Computed values

[r2SCAN+rVV10] hydroxylated α-Al2O3(0001), with 5.1 terminal OH and 5.1 bridging OH per nm², O atom (bonded to H and C, and to Al of the surface; donating an H bond to O) of intact adsorbed EtOH, coverage 0.73 per nm² (remark: a bond of the surface opens): length of the O–H bond = 0.99 Å, length of the O–C bond = 1.45 Å, O(adsorbate)-Al(surface) bond distance = 1.99 Å, H···acceptor distance of the hydrogen bond donated to O = 1.91 Å, vertical distance above the highest heavy atom of the adsorbate-free surface = -0.1 Å
[r2SCAN+rVV10] amorphous HfO2 with a surface OH density of 6.7 nm⁻², surface O atom (bonded to H and Hf, and to Si of the adsorbate; 0.1 Å below the adsorbate-free surface's top heavy atom; one of 2 alike) beside intact adsorbed SiBr4, coverage = 0.84/nm2 (remark: one small patch, and a learned potential made the glass; at best metastable, as a reacted form is lower): length of the O–H bond = 0.97 Å, length of the O–Hf bond = 2.21 Å, O–Si(ads) bond length = 1.79 Å